First-principles data

DFT-r2SCAN gives the (01-12) surface of Ti2(PO4)3 (space group R-3c) (ending in O over PO2) a directionally averaged tensile surface stress of 0.9 N/m.
DFT-r2SCAN gives orthorhombic PtSn₄(110) (space group #68) (terminated by Sn over Sn and Pt) a directionally averaged tensile surface stress of 0.3 N/m.
r²SCAN+rVV10 predicts that the (10-14) surface of SrCaSe2 (space group R-3m) (ending in SrCaSe2 over SrCaSe2) has a directionally averaged tensile surface stress of 0.9 N/m.
DFT-r2SCAN predicts that C15 CaPd₂(100) (space group #227) (terminated by half a plane of Pd over Ca) has a directionally averaged tensile surface stress of 1.3 N/m.
DFT-r2SCAN predicts that orthorhombic LaRh(001) (space group #63) (terminated by LaRh over LaRh) has a directionally averaged tensile surface stress of 1.3 N/m.
DFT-r2SCAN predicts that the (110) surface of Mn2Au (space group I4/mmm) (ending in Mn2Au over Mn2Au) has a directionally averaged tensile surface stress of 1.1 N/m.
DFT-r2SCAN gives orthorhombic SrIrIn₄(001) (space group #51) (terminated by Sr over 2 In) a directionally averaged tensile surface stress of 1.2 N/m.
DFT-r2SCAN gives orthorhombic Ca₂PdO₄(120) (space group #55) (terminated by half a plane of Pd over O) a directionally averaged tensile surface stress of 0.4 N/m.
DFT-r2SCAN gives the (10-11) surface of SrNi2Ge (space group P63/mmc) (ending in half a plane of Ge over Ni) a directionally averaged tensile surface stress of 0.5 N/m.
DFT-r2SCAN predicts that rhombohedral YRh₄Ga₂Al(0001) (space group #166) (terminated by half a plane of Y over Rh) has a directionally averaged tensile surface stress of 2.9 N/m.
DFT-r2SCAN predicts that trigonal Y₃P₂Se(101̄2) (space group #164) (terminated by Y over YP₂Se) has a directionally averaged tensile surface stress of 1.4 N/m.
DFT-r2SCAN predicts that tetragonal Ba₃Er₂O₅Cl₂(001) (space group #139) (terminated by Cl over Ba) (remark: 4f levels left out) has a directionally averaged tensile surface stress of 0.4 N/m.
r²SCAN+rVV10 gives monoclinic As₂TeSe₂(100) (space group #12) (terminated by Te over As) a directionally averaged tensile surface stress of 0.1 N/m.
DFT-r2SCAN gives monoclinic Fe₇Sn₈(101̄) (space group #10) (terminated by half a plane of Fe over Sn) a directionally averaged tensile surface stress of 1.1 N/m.
DFT-r2SCAN predicts that monoclinic Y₅Ta₂O₁₂(100) (space group #12) (terminated by Y over Y and 2 O) has a directionally averaged tensile surface stress of -0.6 N/m.
r²SCAN+rVV10 predicts that monoclinic Sr₂SnGeTe₄(111) (space group #10) (terminated by Sr₂SnGeTe₄ over Sr₂SnGeTe₄) has a directionally averaged tensile surface stress of 0.0 N/m.
r²SCAN+rVV10 gives orthorhombic Sr₃Bi₂O(021) (space group #63) (terminated by O over Sr) a directionally averaged tensile surface stress of 0.5 N/m.
DFT-r2SCAN predicts that tetragonal LuB₂C₂(001) (space group #127) (terminated by half a plane of Lu over B₂C₂) has a directionally averaged tensile surface stress of 1.3 N/m.
DFT-r2SCAN gives tetragonal GaTi₈N₄(310) (space group #87) (terminated by Ti over Ti) a directionally averaged tensile surface stress of 1.5 N/m.
r²SCAN+rVV10 predicts that cubic Ba₃BiO(110) (space group #221) (terminated by half a plane of Ba over BaBiO) has a directionally averaged tensile surface stress of 0.9 N/m.
DFT-r2SCAN predicts that monoclinic Ag₂AlF₆(001) (space group #14) (terminated by Ag over F) has a directionally averaged tensile surface stress of -0.2 N/m.
DFT-r2SCAN gives the (001) surface of Ta2NiP (space group P21/m) (ending in Ta over P) a directionally averaged tensile surface stress of -2.1 N/m.
DFT-r2SCAN predicts that the (10-1) surface of MgVN2 (space group P2/c) (ending in MgVN2 over MgVN2) has a directionally averaged tensile surface stress of 4.3 N/m.
DFT-r2SCAN predicts that monoclinic Y₆PtSe₂S₃(001) (space group #12) (terminated by half a plane of S over Y and Se) has a directionally averaged tensile surface stress of 0.2 N/m.
DFT-r2SCAN predicts that orthorhombic CuAl(001) (space group #62) (terminated by CuAl over CuAl) has a directionally averaged tensile surface stress of -0.2 N/m.
DFT-r2SCAN gives the (110) surface of Y3GaC (space group Pm-3m) (ending in half a plane of Y over YGaC) a directionally averaged tensile surface stress of 1.7 N/m.
DFT-r2SCAN gives hexagonal TiPtAl(101̄0) (space group #194) (terminated by PtAl over 2 Ti) a directionally averaged tensile surface stress of 4.1 N/m.
DFT-r2SCAN gives the (110) surface of Sr2(O2)F2 (space group C2/m) (ending in SrF over O) a directionally averaged tensile surface stress of 1.5 N/m.
DFT-r2SCAN gives orthorhombic Zr₂ZnN(021) (space group #63) (terminated by ZrZn over N) a directionally averaged tensile surface stress of 2.3 N/m.
r²SCAN+U gives orthorhombic ZnMnSiO₄(110) (space group #63) (terminated by half a plane of Mn over 3 O) a directionally averaged tensile surface stress of -1.4 N/m.
DFT-r2SCAN gives rhombohedral CoNi₄(011̄2) (space group #166) (terminated by Ni over Ni and Co) a directionally averaged tensile surface stress of 2.0 N/m.
DFT-r2SCAN predicts that tetragonal Hf₂Ge(100) (space group #140) (terminated by Hf over Ge) has a directionally averaged tensile surface stress of 0.4 N/m.